First-principles data

At the r²SCAN+rVV10 with HSE06 band edges level, the cubic GaAs (110)/hexagonal Al5C3N (0001) heterojunction shows a VBM of the film relative to the substrate of 0.19 eV and a CBM of the film relative to the substrate of -0.80 eV. According to r²SCAN+rVV10 with HSE06 band edges, P-1 Te3SeO8(001) on P-3m1 CaMg2Sb2(0001) has a VBM of the film relative to the substrate of -3.43 eV and a CBM of the film relative to the substrate of -0.69 eV. According to r²SCAN+rVV10 with HSE06 band edges, the tetragonal Sr4As2O (001)/rhombohedral Bi2Se3 (0001) heterojunction has a VBM of the film relative to the substrate of 0.63 eV. According to r²SCAN+rVV10 with HSE06 band edges, the rhombohedral Sr2NI (10-11)/δ-ZnCl2 (110) heterojunction has a VBM of the film relative to the substrate of 4.24 eV and a CBM of the film relative to the substrate of 1.47 eV. According to r²SCAN+rVV10 with HSE06 band edges, I41/amd BaCu2O2(100) on Pnma GdScO3(110) (remark: 4f levels left out) has a VBM of the film relative to the substrate of 1.75 eV and a CBM of the film relative to the substrate of -1.95 eV. According to r²SCAN+rVV10 with HSE06 band edges, the cubic CdS (100)/cubic MgSe (100) heterojunction has a VBM of the film relative to the substrate of -0.45 eV and a CBM of the film relative to the substrate of -0.88 eV. According to r²SCAN+rVV10 with HSE06 band edges, the tetragonal Pb2ZrTiO6 (100) [perovskite (110)]/orthorhombic Ag2SO4 (011) heterojunction has a VBM of the film relative to the substrate of 0.99 eV. According to r²SCAN+rVV10 with HSE06 band edges, Pnma K2SO4(001) on F-43m ErNiSb(110) (remark: 4f levels left out) has a VBM of the film relative to the substrate of -4.92 eV and a CBM of the film relative to the substrate of 2.27 eV. According to r²SCAN+rVV10 with HSE06 band edges, the perovskite GdScO3 (110)/pyroxene-type BiGaO3 (010) heterojunction (remark: 4f levels left out) has a VBM of the film relative to the substrate of -0.71 eV and a CBM of the film relative to the substrate of 2.63 eV. At the r²SCAN+rVV10 with HSE06 band edges level, the rhombohedral MgPdF6 (0001)/fluorite CaF2 (111) heterojunction shows a VBM of the film relative to the substrate of -0.73 eV and a CBM of the film relative to the substrate of -5.99 eV. According to r²SCAN+rVV10 with HSE06 band edges, I41/amd CaCrO4(100) on C2/m As2Te3(001) has a VBM of the film relative to the substrate of -3.24 eV and a CBM of the film relative to the substrate of -0.35 eV. At the r²SCAN+rVV10 with HSE06 band edges level, the anti-Ruddlesden–Popper Ca4Bi2O (001)/trigonal GeO2 (10-11) heterojunction shows a VBM of the film relative to the substrate of 4.36 eV and a CBM of the film relative to the substrate of -0.15 eV.